The added W atom (originally bonded to 4 W) carrying 5 CO on W(110) with an adatom (1.77 nm² cell) was studied in r2SCAN+rVV10 (remark: a state may be metastable), where its QTAIM charge of the W atom equals 1.35 e, its Q_Bader(ligands, total) equals -4.78 e, its outward shift of the W atom equals 0.28 Å, its shortest bond length between the W atom and the surface equals 2.65 Å and its number of unbroken bonds between the W atom and the surface equals 4.